First-principles data

1. ZnBeS2 (Pmc2_1), start: r²SCAN: GW (G0W0 from r2SCAN) calculated VBM–CBM gap 4.97 eV